DFT results

According to r²SCAN+rVV10, Bi2Rb3Sc [Ibam, orthorhombic] has an electron effective mass of 0.34 m_e.

At the r²SCAN+U level, CdCs5F15Ni4 [P6_3/mmc, hexagonal] shows an electron effective mass of 20.00 m_e.

According to r²SCAN+rVV10, F7LiSb2 [Pnma, orthorhombic] has an electron effective mass of 0.73 m_e.

According to r2SCAN, F2NdPrS2 [P4mm, tetragonal] has an electron effective mass of 0.40 m_e.

According to r²SCAN+rVV10, KPPdS4 [P4_2/mnm, tetragonal] has an electron effective mass of 0.80 m_e.

According to r²SCAN+U, Fe2O5P [Pnma, orthorhombic] has an electron effective mass of 39.00 m_e.

According to r²SCAN+rVV10, CeRbSe3Zn [Cmcm, orthorhombic] has an electron effective mass of 12.00 m_e.

According to r2SCAN, CdFHO [P2_12_12_1, orthorhombic] has an electron effective mass of 0.39 m_e.

At the r²SCAN+rVV10 level, Mg4Se6Sn [Cc, monoclinic] shows an electron effective mass of 0.31 m_e.

At the r2SCAN level, BiIrS [P213] shows an electron effective mass of 0.46 m_e.

At the r2SCAN level, AgNiS3Sb [P2_12_12_1, orthorhombic] shows an electron effective mass of 1.30 m_e.

According to r2SCAN, F5SrTl [C2/c, monoclinic] has an electron effective mass of 0.78 m_e.